Simulation summary

At the PET-OMat-S (machine-learned potential) level, rhombohedral O3 Sb1 Y1 [R3m] shows a lowest optical phonon at the zone centre (negative if imaginary) of 141.3 cm⁻¹, a mean lattice thermal conductivity at 300 K of 6.205 W/(m K), a lattice thermal conductivity across the c axis at 300 K of 7.031 W/(m K), a lattice thermal conductivity along the c axis at 300 K of 4.551 W/(m K) and a mean lattice thermal conductivity at 300 K with a single isotope of each element of 6.221 W/(m K).
According to DFT-HSE06, cubic Ba2 Mn1 O6 Ti1 [Fm$\bar{3}$m] (remark: not the ground state) has a net magnetic moment of 0.30 μB per atom.